First-principles data

According to transition-state theory on r2SCAN+rVV10, the reaction MoO2Cl2 → MoO2Cl* + Cl* at a full inhibitor layer of trimethoxy(propyl)silane (bound by Si(nPr)(OMe)3 → SiC6H15O3* + ½ H2; 1.8 per nm²), less one molecule per cell, on bare (111) face of platinum (A = 1.67 nm², P = 10 Pa) (remark: not checked against measurements; an unconfirmed saddle; with estimated vibrations) has a log10 of the reverse rate constant in s⁻¹ (400 °C) of 11.6 and a log10 of the forward rate per site in s⁻¹, ignoring the reverse reaction (400 °C) of 4.2.
At the transition-state theory on optB88-vdW//r2SCAN+rVV10 level, the reaction O-H* + MoCl5 → O-MoCl4* + HCl on amorphous TiO₂ surface bearing 4.1 OH groups per nm² (A = 1.46 nm², P = 10 Pa) (remark: r2SCAN+rVV10 missed its lab check on sticking probabilities; one patch of a glass that a learned potential made; with estimated vibrations) shows a log10 of the reverse rate constant in s⁻¹ (250 °C) of 4.2 and a log10 of the reaction probability per collision (250 °C) of 0.0.
According to transition-state theory on rev-vdW-DF2//r2SCAN+rVV10, the reaction MoF6 → MoF6* (between the inhibitors) at a full inhibitor layer of ethanol (bound by EtOH → C2H5O* + ½ H2; 6.7 per nm²) on pristine (100) surface of TiN (A = 1.78 nm², P = 10 Pa) (remark: not checked against measurements; each molecule is taken to wait as the bound ion; from a constrained structure, not a true saddle; the top may be a constrained point on the way into the layer; with estimated vibrations) has a log10 of the reverse rate constant in s⁻¹ (400 °C) of 3.4.
According to transition-state theory on ωB97M-V//r2SCAN+rVV10, the reaction O-H* + MoO2Cl2 → O-MoO2Cl* + HCl at a full inhibitor layer of acetic acid (bound by AcOH + OH* → C2H3O2* + H2O; 3.9 per nm²), less one molecule per cell, on amorphous Ta₂O₅ surface bearing 4.7 OH groups per nm² (A = 1.27 nm², P = 10 Pa) (remark: not checked against measurements; from a constrained structure, not a true saddle; one patch of a glass that a learned potential made; other bonds change too; the slab has a lower form; with estimated vibrations) has a log10 of the reverse rate constant in s⁻¹ (400 °C) of 7.7.
At the transition-state theory on HSE06-D3(BJ)//r2SCAN+rVV10 level, the reaction [C4H9S]* + Hf(MeCp)2Me2 → Me* + [C4H9S]Hf(MeCp)2Me (Hf(MeCp)2Me2 = dimethylbis(methylcyclopentadienyl)hafnium) at a full inhibitor layer of butanethiol (bound by BuSH + OH* → C4H9S* + H2O; 3.3 per nm²) on amorphous HfO₂ surface bearing 6.7 OH groups per nm² (A = 1.19 nm², P = 10 Pa) (remark: not checked against measurements; an unconfirmed saddle; in the adsorbed product the ligand only bridges to the surface; one patch of a glass that a learned potential made; with estimated vibrations) shows a log10 of the reverse rate constant in s⁻¹ (250 °C) of 11.8.
According to transition-state theory on r2SCAN+rVV10, the reaction Ru(tmm)(CO)3 → Ru(tmm)(CO)2* + CO* (Ru(tmm)(CO)3 = tricarbonyl(trimethylenemethane)ruthenium) at a full inhibitor layer of benzotriazole (bound by benzotriazole → C6H5N3*; 1.9 per nm²), less one molecule per cell, on bare (0001) face of ruthenium (A = 1.57 nm², P = 10 Pa) (remark: not checked against measurements; with estimated vibrations) has a log10 of the reverse rate constant in s⁻¹ (250 °C) of 11.1 and a log10 of the forward rate per site in s⁻¹, ignoring the reverse reaction (250 °C) of 4.2.
According to transition-state theory on rev-vdW-DF2//r2SCAN+rVV10, the reaction Hf(MeCp)2Me(OMe) → Hf(MeCp)2(OMe)* + Me* (Hf(MeCp)2Me(OMe) = methoxo(methyl)bis(methylcyclopentadienyl)hafnium) at a full inhibitor layer of butylphosphonic acid (bound by BuPO3H2 → PC4H10O3* + ½ H2; 5.4 per nm²) on bare (111) face of copper (A = 1.48 nm², P = 10 Pa) (remark: not checked against measurements; a product has no bond to the surface, and might desorb; a surface atom is drawn up, over an unknown barrier; from a constrained structure, not a true saddle; the inhibitors move aside, over an unknown barrier; the top may be a constrained point on the way into the layer; with estimated vibrations) has a log10 of the reverse rate constant in s⁻¹ (250 °C) of 8.5.
At the transition-state theory on optB88-vdW//r2SCAN+rVV10 level, the reaction Mo(cht)(CO)3 → Mo(cht)(CO)2* + CO* (Mo(cht)(CO)3 = tricarbonyl(cycloheptatriene)molybdenum) on bare Mo(110) (1.12 nm² cell, gas at 10 Pa) (remark: r2SCAN+rVV10 missed its lab check on sticking probabilities; a higher saddle may lie on the way) shows a log10 of the reverse rate constant in s⁻¹ (250 °C) of 6.3.